formula & system & method & remark & solute-induced increase in specific grain boundary resistance [fΩ m²] & area-specific resistance [fΩ m²] & mean electron reflection probability [%] & G/A (Landauer) [×10¹⁵ S/m²] \\
\hline
S solutes at the symmetric Σ3 (111)[1$\bar{1}$0] tilt boundary in bcc W & interstitial solute, 2.87×10¹⁴ atoms/cm² & PBEsol+SOC + Landauer transport & the same calculation in r2SCAN missed its lab check on pure metals' clean boundaries; the functionals differ widely on the added resistance; may not be converged & -0.020 & 1.43 & 53.0 & 0.3721 \\